[DFT (r2SCAN)] orthorhombic VBaO3Cl (101) surface (Pnma), Cl termination above Ba: outward displacement of the outermost Cl atoms relative to the slab centre = -0.09 Å
[hybrid DFT (HSE06)] hexagonal FeBa3N3 (10-10) surface (P6_3/m), Ba termination above N, from the bulk band edges: electron affinity = 1.6 eV
[r2SCAN+rVV10 with HSE06 band edges] rhombohedral TeSe2 (R-3m), point defect Se_i, in the growth that favours it most: formation energy for EF in the middle of the band gap = 0.91 eV
[DFT (r2SCAN)] orthorhombic AuCaSi (001) surface (Imm2), half a plane of Ca termination above Ca and 2 Si: vacuum work function = 2.5 eV
[r2SCAN with HSE06 band edges] Cu2ZnSiTeS3 (Cm), N on Te's site: (-1/0) thermodynamic transition level above the valence band edge = 0.11 eV, (-1/0) thermodynamic transition level below the conduction band edge = 1.74 eV
[hybrid DFT (HSE06)] Sb8Se9S3 (P-1), S vacancy, site 2i at 0.18 0.94 0.12 (remark: further charges may be stable): (0/+2) thermodynamic transition level above the valence band edge = 1.01 eV, (0/+2) thermodynamic transition level below the conduction band edge = 0.47 eV, (-2/0) thermodynamic transition level above the valence band edge = 1.12 eV, (-2/0) thermodynamic transition level below the conduction band edge = 0.37 eV
[r2SCAN with HSE06 band edges] wurtzite-kesterite ZnCu2SiS4, point defect N_S, site 2a at 0.16 0.17 0.5 (remark: further charges may be stable): unpaired-electron count n_unp at a net charge of 0 = 1, unpaired-electron count n_unp at a net charge of -1 = 0.00
[DFT (r2SCAN)] cubic V2ZrO7 (100) surface (Pa-3), O termination above V: outward displacement of the outermost O atoms relative to the slab centre = -0.14 Å
[DFT (r2SCAN)] Ti2Co6B (Fm-3m): E_form = -0.3 eV per atom
[hybrid DFT (HSE06)] WSb2O6 (P-1), Nb on W's site, site 2i at 0.27 0.77 -0.0 (remark: further charges may be stable): (-1/0) thermodynamic transition level above the valence band edge = 0.33 eV, (-1/0) thermodynamic transition level below the conduction band edge = 2.11 eV
[DFT (r2SCAN)] tetragonal ZrSiO4 (I4_1/amd), interstitial Pd (Pd_i) diffusion, zircon-type, charge state 0: migration barrier height along [0 0 1] = 0.06 eV, upper limit of the migration energy for three-dimensional diffusion = 2.34 eV
[hybrid DFT (HSE06)] orthorhombic GaLaOS2 (011) surface (Pbcm), GaS termination above La, from the bulk band edges: electron affinity = 2.7 eV